DFT results

Formula, Symmetry, Case, Functional, Remark, Result
Li2HfF6, P-31m, "neutral N interstitial, 27-atom cell", r2SCAN, "doubtful: a missing or small moment may come from starting with too little spin, or none", net spin moment of the cell 1 μB; largest spin moment on one atom 0.510 μB
ZrTeS4, P2/m, -, EV93, doubtful, mean electronic relative permittivity 10.94; long-wavelength refractive index (mean over directions) 3.308
ScV2, I4/mmm, "(110) surface, 4.5 Å film", LDA, doubtful: it includes the strain energy of another functional's geometry, surface energy 2.00 J/m²
Ti4CoBi2, I4/mcm, "(101) surface, 10.9 Å film", LDA, -, work function 4.00 eV
Ni3InBi, P-6m2, -, PET-OMat-S (machine-learned potential), -, shear modulus (Hill average) 37.29 GPa; Young's modulus (Hill average) 100.6 GPa; elastic constant C11 166.8 GPa; elastic constant C12 120.1 GPa; elastic constant C13 54.32 GPa; elastic constant C33 212.6 GPa
Pt5Ge, C2/m, "neutral Pt vacancy (next to 3 Ge and 10 Pt), 36-atom cell, Pt-rich", r2SCAN, -, defect formation energy 0.51 eV
TaNiSi, Pnma, "(100) surface plane, 12.3 Å thick", HSE06, -, work function 4.87 eV
Pd7In, Fm-3m, "Zn substituting for In, 1 in 4", r2SCAN-L, -, density of states within about 0.4 eV of the Fermi level 1.196 states/eV per atom
FGT, P6_3/mmc, "two-dimensional crystal, number of layers: 2", r2SCAN+rVV10, -, work function 4.64 eV
CsNa2Bi, R-3m, "Ar_i (q = 0) defect, 32-atom cell, chemical potentials of the pure elements", PET-OMat-S (machine-learned potential), -, defect formation energy -0.04 eV
Ti4Mn4Co4SnGe3, P-43m, -, MACE-MPA-0 (machine-learned potential), -, transverse speed of sound in a polycrystal 3.285 km/s; elastic Debye temperature 463.7 K
V11Cr, Cmmm, "(010) surface, 18.8 Å film", HSEsol, -, calculated band gap 0.00 eV
ScZrCu4Ga2, P-6m2, -, PET-MAD-S 1.6 (machine-learned potential), -, energy of formation -0.41 eV per atom
Cd3Ga2GeO8, Cm, "V_O (q = 0) defect (site 2 of 8), 28-atom cell, chemical potentials of the pure elements", PBEsol, -, defect formation energy 3.02 eV
InGa2As3, C222_1, -, HISS, -, calculated smallest direct gap 1.246 eV
Ag3TeSe3Br, R3m, "N substituting for Se, 1 in 12", r2SCAN, -, substitution energy 2.80 eV